ordered HgS<sub>0.75</sub>Se<sub>0.25</sub> in C2/m
functional: DFT (r2SCAN)
density: 9.292 g/cm³
mean distance to the nearest neighbour: 2.744 Å
lattice constant a: 13.10 Å
lattice constant b: 3.935 Å
lattice constant c: 6.873 Å
β of the conventional cell: 99.61 °

CdMgH<sub>3</sub>F in Amm2
functional: DFT (PBEsol)
density: 3.839 g/cm³
mean distance to the nearest neighbour: 1.930 Å
lattice constant a: 3.027 Å
lattice constant b: 6.567 Å
lattice constant c: 6.908 Å
mean distance from the Cd site to its first shell of neighbours: 1.875 Å

NiPdCo<sub>2</sub>Fe<sub>2</sub> in Cm
functional: DFT (LDA)
density: 9.838 g/cm³
mean distance to the nearest neighbour: 2.429 Å
lattice constant a: 7.905 Å
lattice constant b: 3.509 Å
lattice constant c: 5.037 Å
β of the conventional cell: 107.5 °

Nb<sub>2</sub>Ti<sub>3</sub>N<sub>5</sub> in R-3m
functional: DFT (r2SCAN)
density: 6.625 g/cm³
mean distance to the nearest neighbour: 2.143 Å
lattice constant a: 3.032 Å
lattice constant c: 37.74 Å
mean distance from the Ti site to its 6 nearest neighbours: 2.125 Å